First-principles data

We ran RPBE//rev-vdW-DF2 on the reaction Mo(PhMe)2* + O* → Mo(cyclo[C(CH2)CHCHCHCHCH])(PhMe)* + OH* on Mo(110) precovered with 9.1 O per nm² (simulation cell of 1.75 nm² in the surface plane) (remark: includes a transfer of charge that depends on the cell, and is probably overstated; the barrier may be too high, as the path starts above the reactants' lowest state) and found that its activation barrier from the separately adsorbed reactants is 3.03 eV.
We ran optB88-vdW//rev-vdW-DF2 on the reaction RhCl(PF3)2* + BH2* → Rh(PF3)2* + BH2Cl* on Rh(100) (remark: the same calculation in rev-vdW-DF2 missed its lab check; a bond is so stretched that an adsorbate may be little more than its pieces; only an estimate, as no saddle converged; further bonds break past the saddle; the top lies below the separated reactants or products) and found that its activation barrier from the separately adsorbed reactants is 0.60 eV.
We ran rev-vdW-DF2 on the reaction Cu(hfac)2* + H* → Cu(hfac)* + Hhfac* on Al/Cu-terminated η2-CuAl(001) (axes b < c < a) (Hhfac: hexafluoroacetylacetone (enol), hfac: hexafluoroacetylacetonate) (remark: this method missed its lab check) and found that its activation barrier from the separately adsorbed reactants is 1.58 eV.
We ran optB88-vdW//rev-vdW-DF2 on the reaction IrF6* + Zn* → IrF5* + ZnF* on Ir(111) precovered with 15.5 Zn per nm² (simulation cell of 1.03 nm² in the surface plane) (remark: the same calculation in rev-vdW-DF2 missed its lab check on clean surfaces' barriers; the path may rise further; a lower minimum lies just before the saddle; only an estimate, as no saddle converged; further bonds break past the saddle; the top lies below the separated reactants or products) and found that its activation barrier from the separately adsorbed reactants is -0.18 eV.
When the reaction Ru(acac)2(CO)2* + H* → Ru(acac)(CO)2* + Hacac* on Ru(10-15) precovered with 8.9 H per nm² (1.69 nm² cell, Hacac: acetylacetone (enol), acac: acetylacetonate) is calculated with rev-vdW-DF2 (remark: this method missed its lab check on clean surfaces' barriers; DFT didn't follow the whole path), the activation barrier from the separately adsorbed reactants is 1.17 eV.
When the reaction HfCp(NH)Cl3* + H* → HfCp(NH)Cl2* + HCl* on Hf/N-terminated HfN(100) is calculated with optB88-vdW//rev-vdW-DF2 (remark: the same calculation in rev-vdW-DF2 missed its lab check; only an estimate, as no saddle converged; a reactant or product has no intact minimum), the activation barrier from the separately adsorbed reactants is 3.57 eV.